optB88-vdW run on hexagonal RuPt [P-6m2, hexagonal], +3% biaxial strain parallel to (11-20) finished: average volume per atom = 15.4 Å³/atom
MACE-MPA-0 (machine-learned potential) run on SnGeSi6 [P-42m] finished: B0 = 78 GPa
GLLB-SC run on B3PAsSb [P3m1] finished: electron effective mass m* = 0.31 m0
DFT (PBE) run on tetragonal TaNi9Al2 [P4/mmm, tetragonal] finished: formation energy from the elements = -0.44 eV per atom
r2SCAN meta-GGA run on tetragonal KTbCo2F8 [I422, tetragonal] (remark: 4f levels left out) finished: theoretical k-mesh bandgap (can be wider than the actual bandgap, values under 0.1 eV given as 0) = 1.77 eV
DFT (PBEsol) run on monoclinic NaCrO2 [C2/m, monoclinic], -4.5% equibiaxial strain in (001), other strain components zero finished: theoretical electronic band gap = 1.07 eV
DFT (PBEsol) run on tetragonal ordered Sr0.5Ca0.5CuSe2 [P4/mmm, tetragonal] finished: D(E) averaged from about 0.2 eV below to about 0.2 eV above EF = 0.316 states/eV per atom
r2SCAN meta-GGA run on orthorhombic InCu3O2 [Pmma, orthorhombic], pressure: 8 GPa finished: longest In–X distance (X = first-shell neighbor) = 2.288 Å, relative change in volume ΔV/V0 = -15.93 %